With GGA-PBEsol, we obtain for TaAlSi (P2$_{1}$/m) a density of states within about 0.4 eV of the Fermi energy of 0.372 states/eV per atom.
With GGA-PBEsol, we obtain for Bi$_{3}$SbO$_{2}$S$_{4}$ (Cm) (at 4.5 GPa) an electron effective mass m* of 0.24 m_e.
Calculations on LuFeNO (P4/mmm) with GGA-PBEsol yield an average volume per atom of 11.4 Å3/atom.
With r²SCAN, we obtain for Sr$_{2}$RuMnO$_{6}$ (P4/mbm) an enthalpy of formation of -2.36 eV per atom.
With r²SCAN, we obtain for NiAl$_{2}$Cu$_{5}$ (Pmmm) an enthalpy of formation of -0.16 eV per atom.
With HSE06, we obtain for Fe$_{5}$Pt$_{4}$Ni (P4/mmm) (-0.75% uniaxial strain along [001]) a density of states within about 0.2 eV of the Fermi energy of 0.357 states/eV per atom, a spin polarization P close to the Fermi level of -44.27 %, a largest on-site spin moment of 3.523 μ_B and a σ (uniaxial, tension positive) of -1.496 GPa.
Calculations on Fr$_{2}$NiF$_{6}$ (Fm$\bar{3}$m) with r²SCAN yield an electron effective mass m* of 5.57 m_e.
Calculations on Nb2Ti4Mo3 (P-3m1) with MS-PBEl yield a density of states within about 0.2 eV of the Fermi energy of 1.456 states/eV per atom.
With rVV10, we obtain for C$_{14}$H$_{8}$S$_{6}$ (P2$_{1}$/c) (at 2 GPa) (remark: without LO-TO splitting) a top zone-centre optical mode of 3213 cm^-1.
With HSE06, we obtain for ThCs₂I₆ (Fm3̄m) a theoretical band-gap energy of 3.85 eV.
With TM, we obtain for Mn$_{3}$Pt (Pm$\bar{3}$n) (spins up-up-down) a density of states within about 0.2 eV of the Fermi energy of 1.125 states/eV per atom, a spin polarization P close to the Fermi level of 19.94 % and a largest on-site spin moment of 2.639 μ_B. As measured, Mn3Pt (Cu3Au type, Pm-3m) has an ordered moment of 3 μB (for Mn, 77 K, atomically ordered).
Calculations on BaIrGa2 (Cmmm) with r²SCAN yield an enthalpy of formation of -0.49 eV per atom.